With GGA-PBE, we obtain for Al2Ga2P3As in Pm (2 + 2 superlattice) an enthalpy of formation of -0.49 eV atom⁻¹.